Hg5CdMg2Se2Te6 (space group #1); GGA-PBEsol (remark: doubtful: it relaxed to a cell whose proportions differ from the given one's by over 8%); alloy formation enthalpy from the Cm parent compounds MgCd3SeTe3 and MgHg3SeTe3: -0.888 meV per atom
TiHf3S4Se4 (space group #6), freestanding sheet, 2L; SevenNet-0+D3(BJ) (machine-learned potential); cleavage energy: 0.46 J/m²
B20 CoSi (space group P213); LAK; calculated occupied-unoccupied gap: 0.000 eV
AuInCr4S8 (space group F-43m), neutral In-on-Cr antisite, 28-atom cell, from the pure elements; PET-OMat-S (machine-learned potential); defect formation energy: 0.85 eV
Cu2HgSnS2Se2 (space group Fmm2), Cl substituting for Se, 25% Cl; PBEsol+D3(BJ) (remark: doubtful: the moment doesn't fit the electron count, so bands are partly filled on this k-mesh); calculated occupied-unoccupied gap: 0.000 eV
TiNbWAl (space group P4mm), (110) surface, 4.6 Å film; TM; E_vac − E_F: 4.70 eV
L12 Pt3Cr (space group #221), (111) face, t_film = 8.9 Å; HSE (remark: doubtful); E_vac − E_F: 5.22 eV
AuMgSb (space group #119), neutral gold-site vacancy, (001)-oriented, in-plane biaxial strain of -2%, supercell size 24 atoms; HSE; density of states within about 0.4 eV of the Fermi energy: 0.118 states/eV per atom
InAu2SbBi2 (space group R3m); HSE; density of states within about 0.2 eV of the Fermi energy: 0.339 states/eV per atom
Hf2TiTe6 (space group C2/m), sheet, 2 layers; optB88-vdW; density of states within about 0.2 eV of the Fermi energy: 0.317 states/eV per atom
AlZnAuSc (space group #216), (110) face, t_film = 6.8 Å; HSE; density of states within about 0.2 eV of the Fermi energy: 0.424 states/eV per atom
NiAs-type niobium monosulfide, (10-10) face, t_film = 8.5 Å; mBEEF (remark: doubtful: it includes the strain energy of another functional's geometry); surface formation energy: 0.75 J/m²
Ru3WGe2 (space group #123); r²SCAN; average volume per atom: 13.9 A^3/atom
Nb2TaCN2 (space group #156); r²SCAN; cell parameter a: 3.004 Å; lattice parameter c: 16.57 Å
Zn2AgZr3 (space group #123), neutral zirconium-site vacancy (8-fold site), 24-atom cell, chemical potentials of the pure elements; r²SCAN+SOC (remark: doubtful: it includes the strain energy of another functional's geometry); defect formation energy: 1.99 eV
Sc2YGdO6 (space group #31); GGA-PBEsol; average volume per atom: 12.2 A^3/atom
phi-In2Ag (space group #140); TM; density of states within about 0.4 eV of the Fermi energy: 0.384 states/eV per atom
CrLiK2F6 (space group #225), substitutional titanium on the chromium site, 1 out of 4; HSE; calculated maximum gap around the Fermi energy: 2.934 eV; calculated occupied-unoccupied gap: 2.838 eV; net spin magnetization integrated over the cell: 10 Bohr magnetons; highest spin moment of any atom: 2.854 Bohr magnetons
Pt2Te3 (space group #12); r²SCAN; density of states within about 0.4 eV of the Fermi energy: 0.280 states/eV per atom
SnZr2Mg (space group #139), (100) face, t_film = 6.5 Å; HSE (remark: doubtful: it includes the strain energy of another functional's geometry); surface formation energy: 1.40 J/m²
HfPd8Al2 (space group Immm), neutral Pd vacancy (next to 2 Al, 2 Hf and 8 Pd), 33-atom cell; r²SCAN; mean radial shift ⟨Δr⟩ of the defect's first neighbours (negative if inward): -0.041 Å; largest displacement of a host atom: 0.070 Å
Co2Fe8Si (space group #12), (001) face, t_film = 11.9 Å; GGA-PBEsol; E_vac − E_F: 4.27 eV
HfAg2Cl6, neutral chlorine-site vacancy in a sheet, cell size N_atoms = 36; HSE12; electron affinity (EA): 4.18 eV
Ga4InNAs4 (space group #160), (11-20) face, t_film = 7.8 Å; PET-MAD-S 1.6 (machine-learned potential); surface formation energy: 0.63 J/m²